| Crystal | Space group | Theory | Remark | Energy of formation [eV/atom] | experimental value |
|---|---|---|---|---|---|
| ordered Ta₂Si₀.₂₅Ge₀.₇₅ | P422, #89 | MACE-MPA-0 (machine-learned potential) | - | -0.4 | - |
| Sn₃S₃Se₂Te | R3, #146 | rVV10 | - | -0.3 | - |
| Al4O4I3Br | Cm | r2SCAN+D3(BJ) | - | -2.1 | - |
| ordered Rb₀.₅Na₀.₅MgSb | P4mm, #99 | PET-OMat-S (machine-learned potential) | - | -0.5 | - |
| ordered InTe₀.₅Se₀.₅ | P-6m2, #187 | rVV10 | - | -0.4 | - |
| W₃Ge₂Si₄ | C222, #21 | SevenNet-l3i5 (machine-learned potential) | - | -0.2 | - |
| ordered In₀.₅Al₀.₅BP₂ | Pmm2, #25 | BLYP | doubtful: it includes the strain energy of another functional's geometry | -0.1 | - |
| SrGeBr | R-3m, #166 | PBEsol | doubtful: it relaxed to a cell whose proportions differ from the given one's by over 8% | -1.4 | - |
| In4AlAsP4 | R3m | SOGGA | - | -0.2 | - |
| LaLuScAu3 | I4/mmm | N12 | doubtful: it includes the strain energy of another functional's geometry | -0.7 | - |
| CuHf₄GeN₂ | P-6m2, #187 | HSE06 | doubtful: it includes the strain energy of another functional's geometry | -1.0 | - |
| ordered Ta₀.₅Nb₀.₅W | P2/m, #10 | WC | doubtful: it includes the strain energy of another functional's geometry | -0.1 | - |
| InZn₃LaCa | P3m1, #156 | HSE06 | - | -0.4 | - |
| Au₆VTa | Cmmm, #65 | AM05 | doubtful: it includes the strain energy of another functional's geometry | 0.0 | - |
| ZnCa₃O | Pm-3m, #221 | SCAN | - | -1.4 | - |
| GaAg₄Y | F-43m, #216 | SCAN+rVV10 | - | -0.2 | - |
| SnW₂P | P4mm, #99 | SOGGA11 | - | 0.0 | - |
| AlAuCa | P4/nmm, #129 | LDA | - | -0.7 | - |
| ordered K₀.₅Li₀.₅GaS₂ | I-4, #82 | LDA | doubtful: it includes the strain energy of another functional's geometry | -1.0 | - |
| Ba2SiO4 | Fddd | r2SCAN+rVV10 | - | -3.2 | Ba2SiO4 (Pnma): formation enthalpy -2284.9 kJ/mol (298 K) |
| CdRh₃ | P6₃/mmc, #194 | PET-MAD-S 1.6 (machine-learned potential) | - | 0.1 | - |
| TaAlBa₂O₆ | Fm-3m, #225 | HSE06 | - | -3.1 | - |
| In₂AuAg₃Y₂ | P-4m2, #115 | PBEsol | - | -0.5 | - |
| InB₃N₂As₂ | Amm2, #38 | MACE-MPA-0 (machine-learned potential) | - | 0.1 | - |
| SnPd₅Se₂ | I4/mmm, #139 | rev-vdW-DF2 | doubtful: it includes the strain energy of another functional's geometry | -0.3 | - |
| HgNaCsO₂ | I4mm, #107 | LAK | - | -1.0 | - |
| Ni₇Ge | Fm-3m, #225 | r2SCAN+rVV10 | - | -0.1 | - |
| Pb2In2O5 | P4/mmm | MS2 | doubtful: it includes the strain energy of another functional's geometry | -1.1 | - |
| Pb₂Cr | P6₄22, #181 | PET-OMat-S (machine-learned potential) | - | 0.5 | - |
| Ga₂In₂BN₅ | I-4m2, #119 | r2SCAN | - | -0.2 | - |
| In₂LaNC₂ | P-3m1, #164 | MACE-MPA-0 (machine-learned potential) | - | 0.6 | - |
| Cu₂MgGeTeSe₃ | Cm, #8 | HSE06 | - | -0.6 | - |